First-principles data

Compound, Case, Method, Remark, Result
Si(001) surface with a 2×1 surface unit cell and H termination, "reaction Ge2H6(g) + H* → GeH3* + GeH4(g) (exchange with a surface group; the molecule's Ge atom gives one of its own H atoms to the leaving group, and takes the surface's) at a surface Ge atom next to Si, cell cross-section 2.36 nm² parallel to the surface", r²SCAN+rVV10, -, zero-point correction to the activation barrier (from the adsorbed state) -0.10 eV; zero-point correction to the transition-state energy (relative to the separated reactants) -0.07 eV; zero-point correction to the adsorption energy before reaction 0.03 eV; zero-point correction to the reaction energy (from the separated reactants to the separated products) -0.01 eV
dissociation of adsorbed AlHF into AlH* and F* on Al-terminated Al3Ti(110), -, rev-vdW-DF2, this method missed its lab check, activation barrier from the adsorbed reactant 0.52 eV